Calculated properties

When Y₂S (space group P4/nmm) is calculated with r²SCAN+rVV10, the states at the Fermi level per eV per atom of its element (Y 4d) is 0.43 and the states at the Fermi level per eV per atom of its element (S 3p) is 0.041.
We ran DFT-r2SCAN on La3NiSiS7 (space group P1) and found that its electron density of states mass is 7.3 m_e, its effective density of conduction states at 300 K is 4.9e+20 per cm³, its distance to the next conduction band of its spin is 0.35 eV, its hole mass is 30 m_e, its hole density of states mass is 9.6 m_e and its effective density of valence states at 300 K is 7.5e+20 per cm³.
When MoPd₃Pt₄ (space group I4/mmm) is calculated with DFT-r2SCAN, the log moment slope with log volume is 1.89 and the hydrostatic bulk modulus is 238 GPa.
When MgAgAs (space group F4̄3m) is calculated with DFT-r2SCAN, the mean Bader basin volume (Mg) is 6.7 Å³, the mean Bader basin volume (Ag) is 23.6 Å³ and the mean Bader basin volume (As) is 31.7 Å³.
When CsBF4 (space group Pnma) is calculated with DFT-r2SCAN, the electrons per atom (filled shells, Cs 5p) is 6.0, the band centre from the valence band top (filled shells, Cs 5p) is -3.41 eV, the electrons per atom (filled shells, B 2p) is 0.8, the band centre from the valence band top (filled shells, B 2p) is -3.91 eV, the electrons per atom (filled shells, F 2p) is 5.6 and the band centre from the valence band top (filled shells, F 2p) is -1.68 eV.
We ran r²SCAN + SOC on LiPdPaS3 (space group Cmcm) and found that its valence spin splitting is 0.00 meV, its valence spin splitting coefficient α is 0.00 eV Å, its conduction spin splitting is 0.00 meV and its conduction spin splitting coefficient α is 0.00 eV Å.
We ran DFT-r2SCAN on YTiTaO₆ (yttrium titanium tantalum oxide) (space group P2₁/c) and found that its electrons per atom (filled shells, Y 4d) is 1.1, its band centre from the valence band top (filled shells, Y 4d) is -2.65 eV, its electrons per atom (filled shells, Ti 3d) is 1.9, its band centre from the valence band top (filled shells, Ti 3d) is -2.74 eV, its electrons per atom (filled shells, Ta 5d) is 2.3 and its band centre from the valence band top (filled shells, Ta 5d) is -3.58 eV.
When SrMo2H8 (space group Cm) is calculated with DFT-r2SCAN, the nearest neighbours (Mo–H) is 1.72 Å and the nearest neighbours (Sr–H) is 2.39 Å.
We ran DFT-r2SCAN on La2Pd3AlSn4 (space group P-4m2) and found that its resistivity times mean free path along worst axis is 34.6 ×10⁻¹⁶ Ω m².
We ran DFT-r2SCAN on Sr₂Pd₃Ga₅ (space group Ibam) and found that its states at the Fermi level per eV per atom of its element (Sr 4d) is 0.36, its states at the Fermi level per eV per atom of its element (Pd 4d) is 0.20, its states at the Fermi level per eV per atom of its element (Ga 4s) is 0.043 and its states at the Fermi level per eV per atom of its element (Ga 4p) is 0.37.
We ran DFT-r2SCAN on PdPt₄Sb₂ (space group P4/mmm) and found that its bulk modulus is 180 GPa.
We ran DFT-r2SCAN on LaYCu2As4 (space group P4mm) and found that its electrons per atom (filled shells, As 4s) is 1.6, its band centre from the Fermi level (filled shells, As 4s) is -10.89 eV, its electrons per atom (filled shells, As 4p) is 3.7 and its band centre from the Fermi level (filled shells, As 4p) is -3.06 eV.
When V₃WMo₄ (space group P4/mmm) is calculated with DFT-r2SCAN, the interband ε2 (0.5 eV) is 43, the interband ε2 (0.75 eV) is 34, the interband ε2 (1 eV) is 33, the interband ε2 (1.25 eV) is 35, the interband ε2 (1.5 eV) is 32 and the interband ε2 (2 eV) is 25.
When C₁₂H₈B₂I₂ (space group C2/m) is calculated with r²SCAN+rVV10, the mean electron mass is 1.30 m_e.
When Li4NiPdO6 (space group C2) is calculated with r²SCAN+U, the field gradient Vzz (Ni) is 0.48 ×10²¹ V/m², the field gradient's asymmetry (Ni) is 0.96, the quadrupole coupling size (Ni) is 1.89 MHz and the highest NQR line (Ni) is 1.08 MHz.
When NiPt₃Ga (space group Cmcm) is calculated with DFT-r2SCAN, the states at the Fermi level is 0.57 per eV per atom.